1. TiV2O6 (space group Cm): r2SCAN+U maximum local moment m_max 0.78 Bohr magnetons, magnetisation μ0M 0.00 T, ferromagnetic stabilization energy relative to the lowest competing magnetic order -1 meV per magnetic atom